First-principles data

compound; space group; system; experimental value; theory; remark; result
mercury(II) selenide; Pnma; -; HgSe (F-43m): electron mass = 0.03 m_e (density-of-states); mTASK; -; electron effective mass 0.29 m_e
VNb4N5; P-6m2; substitutional hydrogen impurity at the nitrogen site (H_N) (site 2 of 3), 1 of 20 replaced; -; DFT (r2SCAN); -; density of electronic states g(E) within roughly 0.4 eV on either side of the Fermi level 0.233 states/eV per atom
TiMo2TaSi4; Pmm2; neutral Si vacancy (next to 2 Mo, 6 Si, 2 Ta and 2 Ti), 32-atom cell; -; MS-B86bl; -; density of electronic states g(E) within roughly 0.4 eV on either side of the Fermi level 0.516 states/eV per atom
(110)-oriented CoFe2Ge surface; F-43m; slab thickness = 6.0 Å; -; hybrid DFT (HSE06); -; calculated band gap 0.0 eV
(010)-oriented GaIn4Te5 surface; Immm; slab thickness = 12.3 Å; -; DFT (PBEsol); -; γ_surf 0.2 J/m2
full-Heusler AlFeCo2; -; substitutional silicon impurity at the aluminum site (SiAl), 1 of 8 replaced; -; HLE17; -; "net μ_spin per cell 40.99 μ_B; maximum spin magnetic moment on a single atom 2.915 μ_B"
cadmium diiodide; -; freestanding sheet; -; r2SCAN+D4; -; electron affinity 3.7 eV
(010)-oriented Cd2SeTe surface; Cm; slab thickness = 6.7 Å; -; hybrid DFT (HSE06); -; calculated minimum direct band gap 2.436 eV
(10-10)-oriented ZnNi3Sc2 surface; P63/mmc; slab thickness = 8.6 Å; -; DFT (r2SCAN); -; density of electronic states g(E) within roughly 0.2 eV on either side of the Fermi level 0.774 states/eV per atom
(001)-oriented chromium antimony trisulfide surface; Pnma; slab thickness = 18.8 Å; -; PBEsol+DMFT; -; "largest screened d-shell local moment in the paramagnetic phase 3.132 μ_B; maximum instantaneous local moment of a d shell 3.340 μ_B"
Au2RhY; I4/mmm; -; -; DFT (r2SCAN); -; density of electronic states g(E) within roughly 0.4 eV on either side of the Fermi level 0.388 states/eV per atom
MoNbCr2N4; P3m1; neutral chromium vacancy (VCr) (site 2 of 2), 32-atom cell, μi = μi(pure element); -; vdW-DF2; doubtful: it includes the strain energy of another functional's geometry; formation energy E_f 0.1 eV
SnAlMg14; P312; neutral magnesium vacancy (VMg) (next to 2 Al and 10 Mg), calculated in a cell of 48 atoms; -; DFT (r2SCAN); -; density of electronic states g(E) within roughly 0.4 eV on either side of the Fermi level 0.415 states/eV per atom
Ir7Nb; Fm-3m; -; -; r2SCAN+SOC; -; density of electronic states g(E) within roughly 0.4 eV on either side of the Fermi level 0.723 states/eV per atom
Ca3Cu7Ga2; C2/m; Ge substituting for Ga, 1 in 6; -; DFT (r2SCAN); -; density of electronic states g(E) within roughly 0.4 eV on either side of the Fermi level 0.444 states/eV per atom
Au2Pd3Ca; P6/mmm; substitutional lanthanum impurity at the calcium site (LaCa), 1 of 6 replaced; -; PET-OMAD-S (machine-learned potential); -; substitution energy E_sub -0.8 eV